| crystal | case | theory | remark | result |
|---|---|---|---|---|
| subsurface interstitial S under the Al/Co-terminated CoAl(110) surface | 1.5 S atoms/nm², most stable site 2.15 to 4.3 Å deep | rev-vdW-DF2 | magnetic, but relaxed without spin; metastable, as a structure with a displaced host atom lies lower | maximum host-atom displacement 1.17 Å; elastic strain energy stored in the host lattice 3.69 eV |
| bare (10-10)-oriented ruthenium surface | ordered monolayer of the thiol C4H10S (R-SH → RS* + ½ H2, R = butyl), 4.36 molecules per nm², 1 per cell | rev-vdW-DF2 | this kind of calculation missed its lab check; such tilts were far too large | tail-group tilt (from surface normal) 42 deg |
| NiF2(110) facet | reaction Ni(hfac)2* → Ni vacancy + Ni(hfac)2(g) at a top Ni atom (originally bonded to 5 F), 1.20 nm² cell | ωB97M-V//r2SCAN+rVV10 | not checked against measurements; a structure isn't fully relaxed; another spin state is close in energy; crowded by its periodic images | etch product desorption energy 4.51 eV |
| rearranged bare monoclinic ZrO2(001) after adsorption of 5.6 HBr/nm² | reaction HBr(g) → HBr(surface, split or whole), 1.07 nm² cell | r2SCAN+rVV10 | not checked against measurements; a rebuilt layer, which a real surface needn't reach | mean differential reaction energy over the range from zero to this coverage -1.73 eV; coverage-averaged reaction energy, 2.8 nm⁻² → this coverage -1.27 eV |
| exchange reaction BBr3(g) + Al(CH3)2Cl(g) → BBr2Cl(g) + Al(CH3)2Br(g) | - | transition-state theory with Eckart tunneling on ωB97M-V//ωB97X-D3(BJ) | not checked against measurements; overstated, as the saddle lies below the reactants | log₁₀[k_∞(100 °C)/(cm³ molec⁻¹ s⁻¹)] -12.5; log₁₀[k_∞(200 °C)/(cm³ molec⁻¹ s⁻¹)] -13.0; log₁₀[k_∞(300 °C)/(cm³ molec⁻¹ s⁻¹)] -13.4; log₁₀[k_∞(400 °C)/(cm³ molec⁻¹ s⁻¹)] -13.6 |
| gaseous Ti(SiMe3)(OMe)3 | name: trimethoxo(trimethylsilyl)titanium | G0W0@ωB97X-D3(BJ)//ωB97X-D3(BJ) | not checked against measurements | binding energy of occupied level 7, counted from the highest, with levels of like energy grouped 13.3 eV; binding energy of occupied level 8, counted from the highest, with levels of like energy grouped 14.0 eV; binding energy of occupied level 9, counted from the highest, with levels of like energy grouped 15.1 eV; binding energy of occupied level 10, counted from the highest, with levels of like energy grouped 15.1 eV; binding energy of occupied level 11, counted from the highest, with levels of like energy grouped 15.3 eV; binding energy of occupied level 12, counted from the highest, with levels of like energy grouped 15.5 eV |
| CH2CH(a) → C2H2(a) + H(a) on the Al-terminated (10-11) face of Ni2Al3 | - | r2SCAN+rVV10//rev-vdW-DF2 | the same calculation in rev-vdW-DF2 missed its lab check | barrier height from the adsorbed reactant to the transition state 0.70 eV |
| bare C54-TiSi2(001) | W atom (bonded to 5 Cl, and to 2 Si and 2 Ti of the surface) of intact adsorbed WCl5, coverage 0.64 per nm² | r2SCAN+rVV10 | the thin slab distorts; the surface is metastable, as it has a lower form; at best metastable, as a reacted form is lower | shortest W–Cl bond length 2.38 Å; length of the longest tungsten–chlorine bond 2.62 Å; W–Si(surf) bond length 2.49 Å; d_min(W_ads–Ti_surf) 3.09 Å; maximum bond length r_max(W–Ti_surf) 3.10 Å; vertical position with respect to the top non-H surface atom prior to adsorption 2.0 Å |
| thermal ALD cycle Co(CO)3(NO) → purge → Si3H8 → purge for CoSi on the Co/Si-terminated (100) surface of CoSi | doses: 10 Pa for 2 s then 100 Pa for 10 s, with 5 s purges | a mean-field microkinetic model on optB88-vdW//rev-vdW-DF2 (worse than guessing on published processes) | this model missed its lab check; growth from the precursor alone may be false; the model has no sink for the precursor's carbon, so any that stays limits growth; saturation is unsure, as dense layers rebuild the surface; self-limited growth, off the film's composition, with solid SiO2 favoured; the precursor alone deposits more if its residues can form a compound | net Co growth per cycle at 300 °C 1.1 atoms/nm²; net Si growth per cycle at 300 °C 2.2 atoms/nm²; net Co growth per cycle at 400 °C 1.7 atoms/nm²; net Si growth per cycle at 400 °C 3.3 atoms/nm² |
| B4 zinc(II) oxide | gallium–nitrogen complex (Ga_Zn–N_O), charge +1, spin 1/2, about Cs symmetry | hybrid DFT (HSE06) | - | total spin-up minus spin-down population of the Ga atoms 0.00 electrons; total spin-up minus spin-down population of the N atoms 0.71 electrons; total spin-up minus spin-down population of the O atoms 0.19 electrons; total spin-up minus spin-down population of the Zn atoms 0.10 electrons |
| O-vacancy defect near the interface of an amorphous HfO2 film on amorphous In2O3 | 5.4 Å into the amorphous HfO2 from interface 1, at a site bonded to 2 Hf | hybrid DFT (HSE06) | one site in one model | integrated spin density in charge state 0 0.00 μB; closest Hf–Hf distance across the vacancy at charge 0 3.38 Å |
| 2H-tungsten disulphide | niobium–hydrogen complex (Nb_W–H_i), 2H polytype, at the measured lattice, charge 0, atom: S with 2 W at 2.41 Å and 1 Nb at 2.43 Å, 2.4 Å from the defect | PBEsol ΔSCF on r2SCAN geometries | such values missed their lab check, which had only other elements | S 2p binding energy shift with respect to the pristine bulk -0.27 eV |